Simulation summary

N(CH₃)₃(ads) on RuAl(100) with Al termination by detailed balance with unit sticking on r2SCAN+rVV10//rev-vdW-DF2 (remark: the same calculation in rev-vdW-DF2 missed its lab check on binding energies) => base-10 logarithm of the desorption rate constant in s⁻¹ at 200 °C 6.4, base-10 logarithm of the desorption rate constant in s⁻¹ at 300 °C 8.1, base-10 logarithm of the desorption rate constant in s⁻¹ at 400 °C 9.3
cleavage of hydrogen from surface-bound CH₃C(O)CHC(CH)O, with CH₃C(O)CHC(C)O and H both staying adsorbed, on CoSi₂(111) terminated by silicon by RPBE//rev-vdW-DF2 (remark: the surface itself rearranges) => activation energy from the adsorbed reactant 0.87 eV
encounter complex for gas-phase conversion of WOF₄ and SiH₂Cl₂ into WOClF₃ and SiH₂ClF by ligand exchange, spin singlet by PW6B95-D3(BJ)//ωB97X-D3(BJ) (remark: not checked against measurements) => H − H(separated reactants) at 298 K -28.9 kJ mol⁻¹
otherwise clean Si0.75Ge0.25(001)-2×1, strained to the lattice of Si (−1.0%), reaction Cl* + H* → HCl(g) (recombinative desorption) at the two atoms of one dimer (Ge-Cl and Ge-H), 2.36 nm² cell by r2SCAN+rVV10 (remark: one random arrangement of the alloy) => ZPE correction to Ea -0.08 eV, change in the reaction energy on including ZPE, with the products fully separated -0.06 eV
shorted FeCAP made of (001)-oriented Pca21 HfO₂ and (111)-oriented, carbon-terminated TaC electrodes, 8 cation planes thick, rock-salt TaC strained to fit the film, single domain, polarization counted from cubic fluorite by PBEsol with a finer k-mesh on r2SCAN+rVV10 geometries (remark: the same calculation in HSE06 missed its lab check; an electrode reconstructed; an interface reacted) => n-type SBH (polarization away from the interface) 2.41 eV, electron SBH at the interface on the head side of the polarization vector 2.81 eV, depth of the valence-band maximum below the electrode Fermi level (P away from the interface) 2.10 eV, p-type Schottky barrier with polarisation pointing towards the interface 1.70 eV
Sr₂Pd (Pnma), relaxed using the r2SCAN functional, b the shortest axis and c the longest by PBEsol => ⟨vF⟩ 3.95 ×10⁵ m/s
Ag (Fm3̄m), freestanding 1.9 nm thick membrane with (111) surface orientation, made, 8-atomic-layer-thick film by r2SCAN (remark: this method missed its lab check on elements' work functions) => work function Φ 4.37 eV
the gas-phase dissociative ionization e⁻ + GeH2(tBu) → GeH(tBu)⁺ + H + 2 e⁻ by CCSD(T)//ωB97X-D3(BJ) (remark: not checked against measurements) => thermochemical threshold at 0 K 10.32 eV
Al(Me-amd)(CH3)2 adsorbed on Co(0001), Me-amd: N,N'-dimethylacetamidinate by rev-vdW-DF2 => d(Al_ads–Co_surf), shortest 2.56 Å, d(N_ads–Co_surf), shortest 1.99 Å, intra-adsorbate Al–C bond length 2.00 Å, intra-adsorbate Al–N bond length 2.05 Å, longest intra-adsorbate C-N bond length 1.48 Å, intra-adsorbate C–C bond length 1.50 Å
wurtzite GaN with Lu on 8.33% of the cation sites, (0001) film at -3% biaxial strain, one quasi-random Ga44Lu4N48 cell, single domain by LDA (remark: not checked against measurements) => stiffness tensor element c11 372 GPa, stiffness tensor element c12 177 GPa, stiffness tensor element c13 128 GPa, stiffness tensor element c33 415 GPa, stiffness tensor element c44 77 GPa
reaction MoO(EtCp)* → Mo(EtCp)* + O* on Mo(110) by RPBE//rev-vdW-DF2 (remark: this method puts whole depositions too far uphill) => surface reaction energy ΔE, each adsorbate in its own cell 0.25 eV
the Σ3 (22-1)/(001)[1-10] asymmetric tilt grain boundary in rock-salt TiN by r2SCAN => distance from the centre of the largest interstitial void to the nearest atomic nucleus 1.99 Å
amorphous InGaZnO4 (cooled at 270 K/ps), O atom (bonded to 1 Ga and 3 Zn; 2.67 Å from the defect) at interstitial H (charge +1; as a hydroxyl; nearest metals Zn at 2.5 Å, Zn at 2.5 Å, In at 2.7 Å, Ga at 3.0 Å and Ga at 3.0 Å) by r2SCAN (remark: not checked against measurements; a learned potential made the glass; without the cell's charged background, about 0.2 eV higher per unit of positive charge; with the core hole its sign may differ) => initial-state O 1s core-level binding energy shift relative to the O average in the defect-free film 0.25 eV, O 1s BE shift (initial state only, same atom, defective minus pristine) 0.15 eV
gas-phase reaction CH2CHI → CH2CH + I by ωB97M(2)//PBE0-D3(BJ) => heat of reaction, ΔH, at 298 K 271.4 kJ mol⁻¹
gaseous Zr(NiPr2)4 by PBE0-D3(BJ) => smallest Zr-N interatomic distance, central atom to ligand 2.074 Å, d_max(Zr-N), center to ligand 2.088 Å, intrinsic atomic orbital charge on the central Zr 1.36 e, central-atom Zr charge from Bader charge analysis 2.40 e
Si-terminated IrSi(011) slab (axes b < a < c) carrying adsorbed SiF₃ by rev-vdW-DF2 => q_Bader(ads) 0.23 e, work function shift on adsorption at 1 adsorbate per 1.57 nm² 0.43 eV, ω_max of the adsorbate (harmonic) 850 cm⁻¹
gas-phase reaction SiH2Cl2 → SiHCl2 + H by ωB97M(2)//PBE0-D3(BJ) (remark: not checked against measurements) => heat of reaction, ΔH, at 298 K 386.2 kJ mol⁻¹
interstitial Mn inside the layer in free-standing monolayer 2H-WS2 by r2SCAN+rVV10 (remark: the same atoms are lower as another defect; such values missed their lab check) => trap level Et − Ev (−/2−) 2.56 eV, trap depth Ec − Et (−/2−) -0.58 eV, position of the -1/-2 defect transition level relative to E_vac -3.39 eV
wurtzite GaN, Agᵢ center, μi = μi(pure element) for every species by r2SCAN with HSE06 band edges (remark: a lower state may be missing; not checked against measurements) => E_form (EF at midgap) 6.66 eV, lowest-formation-energy charge state at midgap 1 e
gas-phase dissociative electron attachment e⁻ + SnMe(OH)2 → SnMe(OH) + OH⁻ by CCSD(T)//ωB97X-D3(BJ) (remark: not checked against measurements) => thermochemical threshold at 0 K 0.63 eV
hydroxylated monoclinic ZrO₂(1̄11) surface (4.5 bridging OH/nm²), N atom (in C9H24HfN3; bonded to 2 C and Hf, and to Zr of the surface; one of 2 alike) of the adsorbed product of the step O-H* + Hf(NEtMe)4 → O-Hf(NEtMe)3* + HNEtMe, adsorbed at a surface density of 0.75 × 10¹⁴ per cm² by r2SCAN ΔSCF on r2SCAN+rVV10 geometries (remark: not checked against measurements; the product may have lower forms) => nitrogen 1s core-level shift (CLS) from the N site with 2 C and one Hf as nearest neighbours in an isolated Hf(NEtMe)4 molecule -0.25 eV, N 1s core-level shift in the initial-state approximation, referenced to N bonded to 2 C and one Hf in the free Hf(NEtMe)4 molecule 0.79 eV, N 1s final-state shift vs. N bonded to 2 C and Hf in TEMAHf vapor -1.04 eV
V_OH defect (one H inside an O vacancy) in a-In-Ga-Zn-O with In:Ga:Zn = 5:1:3, averaged over sites, EF = CBM, ½O₂ and ½H₂ references by HSE06 (remark: a learned potential made the glass; not checked against measurements; some of its traps are shallow in r2SCAN, and may ionise in a larger cell) => ΔEf (charge -1) 4.90 eV
clean Si(001)-(2×1) with a top layer of Ge, reaction Ga (adatom) + Ge (top layer) → Ga (top layer) + Ge (adatom) (an adatom's exchange into the top layer), surface cell area 2.36 nm² by rev-vdW-DF2//r2SCAN+rVV10 (remark: not checked against measurements) => ΔrE 0.39 eV
dehydrated amorphous SiO₂ with strained, exposed Si sites and 1.4 free OH/nm², surface Si atom (bonded to 4 O, and to S of the adsorbate; 1.5 Å below the adsorbate-free surface's top heavy atom) beside intact adsorbed PhSH, adsorbed at a surface density of 0.69 × 10¹⁴ per cm² by PBEsol ΔSCF on r2SCAN+rVV10 geometries (remark: its lab check passed, but had no case like this; one small patch, and a learned potential made the glass; the surface is metastable, as it has a lower form) => Si 2p3/2 binding energy (referenced to the vacuum level of the adsorbate-free surface, calibrated to one measured line) 108.95 eV, Si 2p3/2 CLS relative to the substrate component 0.38 eV
a 3-layer stack of GaS in AbbA CaaC AbbA stacking, sites lettered from the bottom, anions in capitals by HSE06 on r2SCAN+rVV10 geometries (remark: not checked against measurements) => avg. ESP at layer 2 atoms minus avg. ESP at layer 1 atoms (bottom-up numbering) 13.6 mV, avg. ESP at layer 3 atoms minus avg. ESP at layer 2 atoms (bottom-up numbering) -13.6 mV
monoclinic HfO2 (P21/c), vacancy of Hf, charge +1, spin 1/2, about C1 symmetry, nucleus: Hf with 7 O at 2.01 to 2.36 Å, 2.1 Å from the atom with the most spin by r2SCAN on HSE06 geometries (remark: a lower, rearranged state exists; the state is in doubt) => net spin within the atom's Voronoi cell -0.013 electrons
polar orthorhombic (Pca21) HfO2 with Ca on 3.12% of the cation sites and compensating vacancies on 1.56% of the O sites, (001) film at -3% biaxial strain, one quasi-random Hf31CaO63 cell, lowest unconstrained path found for polarization reversal in 32 formula units by HSE06 on r2SCAN+rVV10 geometries => calculated E_gap (at the transition state) 5.37 eV
CH₃C(C)CC(CH)CH₃(a) → CH₃C(C)CH(a) + CH₃CC(a) on the ruthenium (101̄1) surface by optB88-vdW//rev-vdW-DF2 (remark: the same calculation in rev-vdW-DF2 missed its lab check) => activation energy from the adsorbed reactant 0.89 eV
gas-phase reaction Hf(OMe)4 → HfH(OMe)3 + HCHO by transition-state theory on ωB97M(2)//PBE0-D3(BJ) (remark: not checked against measurements; the saddle lies below the separated products) => log10[k∞(200 °C)/s⁻¹] -11.3, log10[k∞(300 °C)/s⁻¹] -6.8, log10[k∞(400 °C)/s⁻¹] -3.6
the gas-phase dissociative ionization e⁻ + Ir(EtCp)(C2H4)2 → Ir(EtCp)(C2H4)⁺ + C2H4 + 2 e⁻ by B2GP-PLYP-D3(BJ)//ωB97X-D3(BJ) (remark: not checked against measurements) => thermochemical threshold at 0 K 8.88 eV
Ge(111), with one Cl on each top Ge atom, etch step (*Ge)3GeCl + H2O(g) → (*Ge)2GeCl(OH) + *GeH (H2O breaking the Ge-Ge back bond), 1.25 nm² cell by r2SCAN+rVV10 => bond length d_Ge–O in the product for the bond formed in the reaction 1.79 Å, bond length d_Ge–H in the product for the bond formed in the reaction 1.55 Å
Nb2SnC MAX phase (P63/mmc), r2SCAN structure by r2SCAN + Boltzmann transport with a constant mean free path (remark: not checked against measurements) => Δρ⊥/ρ0 (orbital, averaged over three axes, Bλ = 100 T·nm) 0.67 %, Δρ⊥/ρ0 (orbital, averaged over three axes, Bλ = 1000 T·nm) 24 %, longitudinal Lorentz-force magnetoresistance Δρ/ρ0 (three-axis mean, B × mean free path = 100 T nm) 0.23 %, longitudinal Lorentz-force magnetoresistance Δρ/ρ0 (three-axis mean, B × mean free path = 1000 T nm) 6.8 %